At the the study of adsorption in HSE06 (starting from r²SCAN's structures) level, YNiP (10-14) (P63/mmc, #194) shows an E_ads of COOH (HSE06) of -2.55 eV, a COOH adsorption energy minus HCOO adsorption energy with the HSE06 hybrid functional of 0.755 eV and an E_ads of HCOO (HSE06) of -3.30 eV.
According to the study of adsorption in HSE06 (starting from r²SCAN's structures), the (110) surface of Ni7Zn6Ge2 (Fd-3m) has an E_ads of COOH (HSE06) of -1.20 eV, a COOH adsorption energy minus HCOO adsorption energy with the HSE06 hybrid functional of 0.433 eV and an E_ads of HCOO (HSE06) of -1.64 eV.
At the the study of adsorption in HSE06 (starting from r²SCAN's structures) level, ThNi2P2 (112) (P4/nmm, #129) shows an E_ads of COOH (HSE06) of -1.95 eV, a COOH adsorption energy minus HCOO adsorption energy with the HSE06 hybrid functional of 0.876 eV and an E_ads of HCOO (HSE06) of -2.82 eV.
According to the study of adsorption in HSE06 (starting from r²SCAN's structures), the (171) surface of LiAg3Au3 (Cmmm) has an E_ads of COOH (HSE06) of -0.52 eV, an E_ads of HCOO (HSE06) of -1.60 eV and a COOH adsorption energy minus HCOO adsorption energy with the HSE06 hybrid functional of 1.083 eV.